r²SCAN run on Ra2SrOsO6 (I4/m) (remark: With all its spins parallel, the crystal lies 7.4 meV per spin above this order in r2SCAN, which is far more than in the model. So its spins don't follow the model, and none of these values can be relied on) finished: mean spins with what they induce (Os) = 1.89 μB
r2SCAN+U run on ZnFeRhO4 (Imma) finished: mean spins with what they induce (Fe) = 5 μB
r²SCAN run on urusovite CuAlO(AsO4) finished: mean spins with what they induce (Cu) = 1 μB
r²SCAN run on Rb3LiHg2F9 (P-3m1) finished: mean spins with what they induce (Hg) = 0.34 μB
r2SCAN+U run on Mg2MnTaO6 (P1) finished: mean spins with what they induce (Mn) = 4 μB
r2SCAN+U run on La2MnCrO6 (P21/c) finished: mean spins with what they induce (Mn) = 4 μB, mean spins with what they induce (Cr) = 3 μB
r2SCAN+U run on AgMnScCl6 (P-31c) finished: mean spins with what they induce (Mn) = 5 μB
r²SCAN run on ScTiAs2 (R-3m) finished: mean spins with what they induce (Ti) = 0.47 μB
r²SCAN run on CaFe2Si3 (Cmcm) finished: mean spins with what they induce (Fe) = 1.31 μB
r2SCAN+U run on BiMnInO6 (P-31c) finished: mean spins with what they induce (Mn) = 3 μB
r2SCAN+U run on Fr2EuF4 (I4/mmm) finished: mean spins with what they induce (Eu) = 6.98 μB
r2SCAN+U+rVV10 run on C3H7MnNO6 (Pna21) finished: mean spins with what they induce (Mn) = 5 μB
r²SCAN run on wolframite-type FeVO4 finished: mean spins with what they induce (Fe) = 4.91 μB
r²SCAN run on YCoSi (P4/nmm) finished: mean spins with what they induce (Co) = 0.69 μB
r²SCAN run on Ca2LaMn2O7 (I4/mmm) finished: mean spins with what they induce (Mn) = 3.49 μB
r²SCAN run on Sr3CrSb2O9 (P-3m1) finished: mean spins with what they induce (Cr) = 3.52 μB
r²SCAN run on CrSnO4 (I-4m2) finished: mean spins with what they induce (Cr) = 1.99 μB
r2SCAN+U run on Li3Fe(CO3)(PO4) (P21/m) finished: mean spins with what they induce (Fe) = 4 μB
r²SCAN run on Sr2FeNbO6 (P4/mmm) finished: mean spins with what they induce (Fe) = 4.83 μB
r2SCAN+U+rVV10 run on VO(SO4)·6H2O (P-1) finished: mean spins with what they induce (V) = 1 μB
r²SCAN run on MgCoIrAl (F-43m) finished: mean spins with what they induce (Co) = 0.91 μB
r²SCAN run on MoCrCoIr (Pmmm) finished: mean spins with what they induce (Cr) = 1.68 μB, mean spins with what they induce (Co) = 1.06 μB
r²SCAN run on V6MnNi (Pm-3) finished: mean spins with what they induce (V) = 0.34 μB, mean spins with what they induce (Mn) = 1.97 μB
r²SCAN run on Mn2CrTaO6 (R3) finished: mean spins with what they induce (Cr) = 2.93 μB